First-principles data

At the HSE06+D3(BJ) level, V_Se+O near the a-Al2O3/1L-WSe2 interface (1.6 Å inside the WSe2 monolayer, measured from interface 1) (remark: one site in one model; a metastable level; includes a wider rearrangement of the stack; an unsure charge correction; this method missed its lab check) shows a transition level above valence band of monolayer WSe2 (-1/-2) of 1.34 eV.